We ran DFT-PBEsol on Fe2PdNi9 (Cmmm) and found that its electronic density of states near the Fermi level (within about 0.4 eV) is 1.052 states/eV per atom, its degree of spin polarisation around EF is -53.10 % and its maximum spin magnetic moment on a single atom is 2.801 Bohr magnetons.
We ran DFT-r2SCAN on orthorhombic ordered W0.5Mo0.5Se3 (#65) and found that its electronic density of states near the Fermi level (within about 0.4 eV) is 0.721 states/eV per atom.
We ran DFT-PBEsol on FeB-type HfSi and found that its electronic density of states near the Fermi level (within about 0.4 eV) is 0.273 states/eV per atom.
We ran DFT-PBEsol on monoclinic W2TiRuO8 (#10) (+2% biaxial strain in the (001) plane) and found that its electronic density of states near the Fermi level (within about 0.4 eV) is 0.455 states/eV per atom, its strain energy per atom is 6.425 meV/atom and its ⟨σ∥⟩ (tension positive) is 4.685 GPa.
When W2MoReSe8 (P3m1) (-2.25% biaxial strain in the (10-10) plane) is calculated with DFT (LDA), the electronic density of states near the Fermi level (within about 0.4 eV) is 0.243 states/eV per atom and the maximum spin magnetic moment on a single atom is 0.004 Bohr magnetons.
We ran DFT-PBE on NbTaAl4 (Imma) and found that its electronic density of states near the Fermi level (within about 0.4 eV) is 0.408 states/eV per atom.
We ran DFT-PBE on hexagonal MgCo2 (#194) (spins alternating (11-20) planes) and found that its electronic density of states near the Fermi level (within about 0.4 eV) is 1.334 states/eV per atom and its maximum spin magnetic moment on a single atom is 0.000 Bohr magnetons.
We ran DFT-PBEsol on SrPbTa2O6 (Fm-3m) and found that its electronic density of states near the Fermi level (within about 0.4 eV) is 0.323 states/eV per atom.
When NaCd13 (Fm-3c) is calculated with PW91 (remark: doubtful), the electronic density of states near the Fermi level (within about 0.4 eV) is 0.231 states/eV per atom.
When cubic Si3Sb4 (#227) is calculated with LAK (remark: doubtful), the electronic density of states near the Fermi level (within about 0.4 eV) is 0.538 states/eV per atom.
When Fe5B2Si (I4/mcm) (-2.4% biaxial strain in the (001) plane) is calculated with DFT (LDA), the electronic density of states near the Fermi level (within about 0.4 eV) is 0.908 states/eV per atom, the degree of spin polarisation around EF is -39.94 % and the maximum spin magnetic moment on a single atom is 1.799 Bohr magnetons.
When monoclinic NbTiSi4 (#12) (+0.75% biaxial strain in the (001) plane) is calculated with DFT-r2SCAN, the electronic density of states near the Fermi level (within about 0.4 eV) is 0.381 states/eV per atom, the strain energy per atom is 1.187 meV/atom and the ⟨σ∥⟩ (tension positive) is 1.845 GPa.
We ran DFT-PBEsol on Mo2TaNbO8 (Cmm2) (-4.5% biaxial strain in the (001) plane) and found that its electronic density of states near the Fermi level (within about 0.4 eV) is 0.400 states/eV per atom.
We ran DFT-r2SCAN on rhombohedral NbMoAl10 (#148) (-3% uniaxial strain along [0001], other dimensions held) and found that its electronic density of states near the Fermi level (within about 0.4 eV) is 0.184 states/eV per atom.
We ran PBE+D3(BJ) on trigonal ordered PtS0.75Se1.25 (#156) and found that its electronic density of states near the Fermi level (within about 0.4 eV) is 0.210 states/eV per atom.
When Ti4CoAl7 (Imm2) is calculated with DFT-PBE, the electronic density of states near the Fermi level (within about 0.4 eV) is 0.626 states/eV per atom.